rev-vdW-DF2 run on SiH₃* on Ru(10-15) bearing 2.4 pre-adsorbed N,N′-dimethylacetamidinate (Me-amd) ligands per nm², 1.69 nm² cell, Me-amd: N,N'-dimethylacetamidinate (remark: an adsorbed state may be short-lived) finished: nearest-neighbour Si_ads–Ru_surf distance = 2.41 Å, nearest-neighbour H_ads–Ru_surf distance = 1.68 Å, largest Si-H bond length inside the adsorbate = 1.87 Å